Computed values

scalar-relativistic LDA predicts that a single gas-phase pair of neutral He and Co atoms (lowest electronic state found, classical scattering by the repulsive part of the potential, by centre-of-mass energy) (remark: not checked against measurements) has a diffusion cross section at 100 eV of 1.11 Å², a diffusion cross section at 300 eV of 0.547 Å², a diffusion cross section at 1000 eV of 0.221 Å² and a diffusion cross section at 3000 eV of 0.0776 Å².
r²SCAN+rVV10 predicts that the reaction NH2* + aniline → NHPh* + NH3 (surface group's replacement) on amorphous Si3N4 with 4.3 NH2 and 4.3 NH per nm² (1.16 nm² cell) (remark: one patch of a glass that a learned potential made) has a ZPE correction to the activation energy relative to the adsorbed state of -0.12 eV, a ZPE contribution to the barrier height measured from the separated reactants of -0.09 eV and a ΔZPE_ads (pre-reaction state) of 0.04 eV.
HSE06 on r²SCAN+rVV10 geometries gives a free-standing (100) film of 6 cation layers cut from polar orthorhombic (Pca21) Hf0.5Zr0.5O2 (polar axis c, Hf and Zr in alternate planes, with 1 × (3 O replaced by 2 N) on each face per 26 Å² cell) (remark: not checked against measurements; the k-mesh can miss a band edge) a surface ionization energy at the positive end of the polarization of 6.88 eV, an ionization potential (IP) of the negative polar face of 7.15 eV, an Eea (positively polarised face) of 2.98 eV, a χ (P⁻ surface) of 3.25 eV and a calculated energy band gap (counting any surface states) of 3.9 eV.
LAK on r²SCAN geometries predicts that an In atom (bonded to 5 O; 3.95 Å from the defect) at an O vacancy (charge 0; the missing O was bonded to 1 In, 1 Ga and 1 Zn; nearest metals In at 1.4 Å, Zn at 1.9 Å, Zn at 2.7 Å, Ga at 3.1 Å and In at 3.4 Å) in amorphous oxide with a metal composition of In:Ga:Zn = 4:2:3 (remark: such values missed their lab check, which had only other elements; a learned potential made the glass) has a ¹¹⁵In nuclear quadrupole coupling constant (C_Q) of 145 MHz.
DD-PBE0 on HSE06 geometries predicts that the H_{i}–H_{i} center in monoclinic ZrO2 (P2_1/c, monoclinic) (charge +1, spin 1/2, about C1 symmetry, nucleus: Zr with 7 O at 2.13 to 2.25 Å and 1 H at 2.39 Å, with the most spin) (remark: not checked against measurements; this charge is never the stable one) has an e²qQ/h (⁹¹Zr) of -14.5 MHz.
transition-state theory on HSE06-D3(BJ)//r²SCAN+rVV10 with a ωB97M-V cluster correction predicts that the reaction GeH3Cl(g) → GeH3* + Cl* (dissociative adsorption) at the two atoms of one dimer (bare Si and bare Si) on otherwise saturated H/Si(001)-(2×1) surface (2.36 nm² cell) (remark: r2SCAN+rVV10 missed its lab check on barriers) has a log10 of the pseudo-first-order rate constant (s⁻¹) for reaction of a free site with the gas at 1 Torr and 600 °C of 4.1, a log10 of the pseudo-first-order rate constant (s⁻¹) for reaction of a free site with the gas at 1 Torr and 800 °C of 3.8, a log10 of the pseudo-first-order rate constant (s⁻¹) for reaction of a free site with the gas at 1 Torr and 1000 °C of 3.6, a base-10 logarithm of the forward reaction rate constant (s⁻¹) from the adsorbed complex at 400 °C of 10.9, a base-10 logarithm of the forward reaction rate constant (s⁻¹) from the adsorbed complex at 600 °C of 11.2 and a base-10 logarithm of the forward reaction rate constant (s⁻¹) from the adsorbed complex at 800 °C of 11.4.
scalar-relativistic MP2 gives a single gas-phase pair of neutral Si and Y atoms (lowest electronic state found, relative to the separate atoms) (remark: not checked against measurements) an energy relative to the separated atoms at R = 0.6 Å of 617.9 eV, an energy relative to the separated atoms at R = 0.7 Å of 377.0 eV, an energy relative to the separated atoms at R = 0.8 Å of 247.3 eV, an energy relative to the separated atoms at R = 0.9 Å of 167.8 eV, an energy relative to the separated atoms at R = 1 Å of 113.3 eV and an energy relative to the separated atoms at R = 1.1 Å of 74.90 eV.
r²SCAN gives Ni_{Hf} in baddeleyite-type HfO2 (net spin 2 μB at charge +2 and 1 μB at charge +1) (remark: the same atoms are lower as another defect; one charge would lose its carrier to a band; such energies were too low in their lab check) a vertical optical emission energy, conduction band to defect, charge +2 before capture of 4.20 eV.
DD-r²SCAN gives the C_{Al}–F_{O} center in α-Al2O3 (in its lowest form at each charge) (remark: not checked against measurements) a defect relaxation volume for q = 0 of 0.7 Å^3, a strain derivative of the formation energy in charge state 0 under tensile biaxial strain in the (001) plane of 54 meV/%, a strain sensitivity of the defect formation energy under [100] uniaxial tensile stress, signed minimum over orientations (q = 0) of 10 meV/% and a highest slope of formation energy vs. tensile strain among defect orientations, uniaxial stress along [100], charge 0 of 32 meV/%.
PBEsol on rescaled r²SCAN geometries predicts that an extra C atom in amorphous Ta4N5 (in one cell, at the highest saddle of the easiest endless path, with nearby atoms N 1.45, Ta 2.09, Ta 2.22, Ta 2.25, Ta 2.33 Å away, without zero-point energy) (remark: not checked against measurements; for H in metallic glasses such barriers are mostly above the measured ones; a learned potential made the glass) has an activation energy of permeation (per atom, from diamond) of 3.52 eV and an Ea,diff of 3.62 eV.
r²SCAN+rVV10 gives tetragonal (P42/nmc) ZrO2 co-doped with Gd on 3.12% and Sc on 3.12% of the cation sites, with compensating vacancies on 1.56% of the O sites (stress-free, one quasi-random Zr30GdScO63 cell) a mean BEC of Gd of 4.06 e, a mean BEC of Zr of 5.43 e, a mean BEC of Sc of 3.92 e and a mean BEC of O of -2.71 e.
LDA on r²SCAN geometries predicts that the intrinsic stacking fault on (111) in ZnTe (F-43m) (under 3% tensile strain along the plane's normal, counting the work against that constant stress) has a fault-induced potential step ΔV (electron potential energy), crossing towards the cation face of -0.024 eV.
PBE0-D3(BJ)/SMD//B3LYP-D4 with no outer waters predicts that the aqueous conversion of [Hf(C10H12N2O8)(H2O)2] (dodecahedral, singlet, ligand bound by 2 amine N and 4 carboxyl O) to [Hf(C10H12N2O8)(H2O)] (pentagonal bipyramidal, singlet, ligand bound by 2 amine N and 4 carboxyl O) (balanced by liquid water; ligand, in any protonation state: ethylenediaminetetraacetate) (remark: not checked against measurements) has a Gibbs energy change under standard-state conditions at 25 °C of 10.7 kJ mol⁻¹.
scalar-relativistic LDA predicts that an isolated pair of neutral Au atoms (lowest electronic state found, relative to the separate atoms) (remark: not checked against measurements) has an energy relative to the separated atoms at R = 1.6 Å of 22.55 eV, an energy relative to the separated atoms at R = 1.8 Å of 6.711 eV, an energy relative to the separated atoms at R = 2 Å of 0.115 eV, an energy relative to the separated atoms at R = 2.2 Å of -2.339 eV and an energy relative to the separated atoms at R = 2.4 Å of -2.978 eV.
LAK on r²SCAN geometries gives an O atom (bonded to 1 In, 1 Ga and 2 Zn; 2.51 Å from the defect) at an O vacancy holding two H (charge +2; as one H on metal and a hydroxyl; the missing O was bonded to 2 In, 1 Ga and 1 Zn; nearest metals Ga at 1.7 Å, Zn at 2.0 Å, In at 2.6 Å, In at 2.9 Å and Ga at 3.1 Å) in a-InGaZnO4 at a low density of 5.53 g/cm³ (remark: such values missed their lab check; a learned potential made the glass) an electric quadrupole coupling constant C_Q of the O-17 nucleus of -3.24 MHz.
transition-state theory on r²SCAN+rVV10 (no better than guessing on published processes) predicts that the initial uptake of tricarbonyl(trimethylenemethane)ruthenium after the inhibitor butylphosphonic acid (100 Pa; a layer with a one-molecule gap in each cell wherever it stays) on Si(100)-(2×1) surface with two H per dimer (one on each atom) versus an amorphous SiO2 surface with 4.1 OH sites per nm² (precursor at 10 Pa) (remark: this method missed its lab check on sticking probabilities; first steps on ideal surfaces, not a film's selectivity; one patch of a glass that a learned potential made; the reference surface relaxed to a lower form; the slab has a lower form; this approach missed its lab check on selectivity; uptake on H-terminated Si is rough; uptake on SiO2 may be too high) has an uptake-rate ratio of hydrogen-passivated silicon to SiO2 at 150 °C (log10 scale) of 0.8, an uptake-rate ratio of hydrogen-passivated silicon to SiO2 at 250 °C (log10 scale) of 1.1 and an uptake-rate ratio of hydrogen-passivated silicon to SiO2 at 350 °C (log10 scale) of 0.9.
LAK + Landauer transport gives Si solute at the Rh Σ5(210)[001] STGB (fcc) (substituting for Rh, 1.24 solute atoms per nm²) (remark: the same calculation in r2SCAN missed its lab check on pure metals' clean boundaries; may not be converged) a ΔRA relative to the clean boundary of 0.082 fΩ m², a resistance–area product (RA) of 0.383 fΩ m², a ⟨R⟩, average electron reflection probability of 47.6 % and an area-normalized Landauer conductance of 1.242 ×10¹⁵ S/m².
PBE0-D3(BJ)//ωB97X-D3(BJ) predicts that the gas-phase dissociative electron attachment e⁻ + Pt(CO)2(NCMe) → Pt(CO)(NCMe)⁻ + CO (NCMe: acetonitrile) (remark: not checked against measurements) has a 0 K thermochemical limit for the reaction of 0.22 eV.
ωB97M-V without VV10//ωB97X-D3(BJ) predicts that gaseous Ti(NH2)3(NMe2) (name: triamido(dimethylamido)titanium) has a permanent electric dipole moment of 0.41 D.
HSE06-D3(BJ)//r²SCAN+rVV10 gives the reaction GeH4(g) → GeH3* + H* (dissociative adsorption; GeH3 goes to the Ga atom and H to the Si atom) at the two atoms of one dimer (bare Si and bare Ga) on clean Si(001)-(2×1) (2.36 nm² cell) (remark: not checked against measurements) an adsorption energy prior to reaction, negative for binding of -0.51 eV and an E_rxn (product vs. separated reactants) of -1.68 eV.
harmonic transition-state theory on RPBE//rev-vdW-DF2 gives dissociation of adsorbed SiH2 into SiH* and H* on Si-terminated Mo5Si3(110) a decadic logarithm of the forward rate coefficient in s⁻¹ at 200 °C of 10.3, a decadic logarithm of the forward rate coefficient in s⁻¹ at 300 °C of 10.7, a decadic logarithm of the forward rate coefficient in s⁻¹ at 400 °C of 10.9 and a 300 °C reverse rate constant per site at unit coverages, log10(k/s⁻¹) of 8.7.
rev-vdW-DF2//PBE0-D3(BJ) gives the gas-phase reaction RhCl(CO)2 → Rh(CO)2 + Cl (remark: not checked against measurements) a reaction enthalpy at 298 K of 371.0 kJ mol⁻¹.
scalar-relativistic r²SCAN predicts that a single gas-phase pair of neutral Ar and Nb atoms (lowest electronic state found, relative to the separate atoms) (remark: not checked against measurements) has an energy relative to the separated atoms at R = 1.2 Å of 57.75 eV, an energy relative to the separated atoms at R = 1.3 Å of 39.45 eV, an energy relative to the separated atoms at R = 1.4 Å of 27.12 eV, an energy relative to the separated atoms at R = 1.5 Å of 18.58 eV, an energy relative to the separated atoms at R = 1.6 Å of 12.62 eV and an energy relative to the separated atoms at R = 1.8 Å of 5.563 eV.
r²SCAN+SOC + Boltzmann transport with a constant relaxation time predicts that Bi3Se4 (R-3m) (r2SCAN structure) (remark: the same calculation in r2SCAN missed its lab check on Hall coefficients for a constant mean free path; without dispersion, so weakly bound layers or chains may lie too far apart; so anisotropic that a polycrystal's value can lie far from the mean) has a weak-field ordinary Hall coefficient at 295 K with the magnetic field along the a axis of -13.2 ×10⁻¹⁰ m³/C, a low-field ordinary Hall coeff. (295 K, B ∥ c, n-type negative) of 3.97 ×10⁻¹⁰ m³/C and a direction-averaged ordinary low-field Hall coefficient RH at 295 K (negative for electrons) of -7.50 ×10⁻¹⁰ m³/C.